{"formula": "InGaN2", "sg": "I-42d", "xc": "r²SCAN", "hole polaron mass [m_e]": 1.2}
{"formula": "V3WSe8", "sg": "Cm, No. 8", "xc": "r²SCAN+rVV10 shifted to the HSE06 gap", "onset of direct absorption at 10 per μm [eV]": 1.25}
{"formula": "BaPt2Au", "sg": "R-3m, No. 166", "xc": "r²SCAN", "daylight through a 10 nm film [%]": 44}
{"formula": "P63/mmc Zr(0001) on P4/nmm BiOCl(001)", "xc": "r²SCAN+rVV10 with HSE06 band edges", "remark": "this method failed a lab check: a barrier's change between two metals on one substrate", "electron barrier [eV]": 1.40}
{"formula": "Li7NbO6", "sg": "R3", "case": "W on Nb's site", "xc": "r²SCAN with HSE06 band edges", "remark": "The perfect crystal gains by a distortion that a defect or a carrier set off in another calculation, so it is probably unstable at 0 K, and these numbers are for the undistorted form", "zero phonon line (hole capture at charge 0) [eV]": 4.04, "relaxation energy (hole capture at charge 0) [eV]": 1.09, "mean phonon energy (hole capture at charge 0) [meV]": 88, "emission peak if radiative (hole capture at charge 0) [eV]": 2.95, "emission width at 300 K (hole capture at charge 0) [eV]": 0.76}
{"formula": "Y2PtGa", "sg": "P4/mmm", "xc": "r²SCAN", "field gradient Vzz (Pt) [×10²¹ V/m²]": -4.36, "field gradient's asymmetry (Pt)": 0.00}
{"formula": "Nb2Co2In", "sg": "Cmmm, No. 65", "xc": "r²SCAN + SOC", "magnetic anisotropy constant [MJ/m³]": 0.0089, "magnetic anisotropy energy [meV per magnetic atom]": 0.0022}
{"formula": "CoCuSb2", "sg": "P-3m1, No. 164", "xc": "r²SCAN + SOC", "orbital moments (spins along a, Co) [μB]": 0.027}
{"formula": "Sr2AuZn3Ge4", "sg": "P-4m2, No. 115", "xc": "r²SCAN", "quadrupole coupling size (Au) [MHz]": 93.0, "highest NQR line (Au) [MHz]": 46.5}
{"formula": "Ba3W2O9", "sg": "R-3c, No. 167", "case": "O_i center", "xc": "r²SCAN with HSE06 band edges", "remark": "further charges may be stable", "transition level above valence band (0/-2) [eV]": 3.02, "transition level below conduction band (0/-2) [eV]": 1.99}
{"formula": "ilmenite-type LiNbO3", "sg": "R-3", "case": "F on O's site", "xc": "r²SCAN with HSE06 band edges", "transition level below conduction band (+1/0) [eV]": 1.27}
{"formula": "La5Ir2", "sg": "C2/c, No. 15", "xc": "r²SCAN", "field gradient Vzz (Ir) [×10²¹ V/m²]": 28.0, "field gradient's asymmetry (Ir)": 0.59, "quadrupole coupling size (Ir) [MHz]": 552, "highest NQR line (Ir) [MHz]": 292}
{"formula": "MnFeAlSi", "sg": "I-4m2, No. 119", "xc": "r²SCAN + SOC", "orbital moments (spins along c, Mn) [μB]": 0.018, "orbital moments (spins along c, Fe) [μB]": 0.046, "orbital moments (spins along a, Mn) [μB]": 0.021, "orbital moments (spins along a, Fe) [μB]": 0.049}
{"formula": "PtGa2 contact to CdZnTe2 (001)", "xc": "r²SCAN", "interface energy [J/m²]": 0.78}
{"formula": "LaPd3 contact to AlGaSb2 (001)", "xc": "r²SCAN with HSE06 band edges", "remark": "this method failed its lab check", "electron barrier [eV]": 0.37, "hole barrier [eV]": 0.48}
{"formula": "Ce8TaS17", "sg": "C2/m", "xc": "HSE06", "sizes of the largest moments within atomic spheres (Ce) [μB]": 0.95, "sizes of the largest moments within atomic spheres (S) [μB]": 0.23}
{"formula": "Fm-3m KCl (100)/I-42d SiO2 (001)", "xc": "r²SCAN+rVV10 with HSE06 band edges", "valence offset (film less substrate) [eV]": 2.64, "conduction offset (film less substrate) [eV]": 1.41}
{"formula": "Ti2CrAl", "sg": "P4/mmm", "xc": "r²SCAN + SOC", "magnetic anisotropy constant [MJ/m³]": -0.0019, "magnetic anisotropy energy [meV per magnetic atom]": -0.0007}
{"formula": "CuMnHfS4", "sg": "Imma, No. 74", "xc": "r²SCAN + SOC", "orbital moments (spins along c, Mn) [μB]": -0.004, "orbital moments (spins along b, Mn) [μB]": 0.002}
{"formula": "CaNi3(CO3)4", "sg": "R32, No. 155", "case": "absolute temperature 600 K", "xc": "r²SCAN+U", "heat capacity weighted anharmonic linewidth percent of frequency": 4.9}
{"formula": "F-43m BAs (100) covered by P4/mmm NbRu (101)", "xc": "r²SCAN+rVV10", "remark": "this method failed a lab check: work of separation", "work of separation [J/m²]": 3.16}
{"formula": "Mn2Al", "sg": "I4/mmm", "xc": "r²SCAN + SOC", "magnetic anisotropy constant [MJ/m³]": 1.00, "magnetic anisotropy energy [meV per magnetic atom]": 0.13}
{"formula": "amorphous Al0.9Si0.1O1.55/GaN", "xc": "r²SCAN", "remark": "a learned potential made the glass", "insulator density [g/cm³]": 2.859, "insulator's optical permittivity": 2.587}
{"formula": "LaMnN2", "sg": "C2, No. 5", "xc": "r²SCAN", "calculated least direct gap [eV]": 0.31}
{"formula": "Fe6GaSi", "sg": "P4/mmm", "xc": "r²SCAN + SOC", "magnetic anisotropy energy [meV per magnetic atom]": -0.0099}
{"formula": "As2Se3", "sg": "P-1, No. 2", "xc": "r²SCAN + SOC", "undoped Seebeck coefficient (best conducting, 600 K) [μV/K]": -406, "undoped Seebeck coefficient (third, 900 K) [μV/K]": -80}
{"formula": "CaRuO3", "sg": "R-3c", "xc": "r²SCAN", "spin wave stiffness [meV Å²]": 376, "exchange stiffness [pJ/m]": 5.3}
{"formula": "Fe2Rh4GaAl", "sg": "P4/mmm, No. 123", "xc": "r²SCAN", "lowest plasmon [eV]": 17.67, "width of hyperbolic range [eV]": 0.00}
{"formula": "Cm4Po3S4", "sg": "C2/m, No. 12", "xc": "r²SCAN+rVV10 shifted to the HSE06 gap", "direct absorption at 589 nm [per μm]": 26}
{"formula": "VPdAu", "sg": "C2/c", "xc": "r²SCAN", "field gradient Vzz (Au) [×10²¹ V/m²]": -3.36, "field gradient's asymmetry (Au)": 0.47, "quadrupole coupling size (Au) [MHz]": 44.4, "highest NQR line (Au) [MHz]": 23.0}
{"formula": "La2AuSn", "sg": "Amm2", "case": "197Au Mössbauer spectrum", "xc": "r²SCAN", "quadrupole splitting (Au) [mm/s]": 1.54, "field gradient Vzz (Au) [×10²¹ V/m²]": 14.0, "field gradient's asymmetry (Au)": 0.48}
{"formula": "Sm2O3", "sg": "Ia-3, No. 206", "case": "absolute temperature 600 K", "xc": "r²SCAN", "lattice thermal conductivity in 100 nm grains [W/(m K)]": 3.4, "isochoric heat capacity [MJ/(m³ K)]": 2.41, "heat capacity weighted anharmonic linewidth percent of frequency": 3.4, "cubic forces at classical thermal displacements percent of harmonic": 21}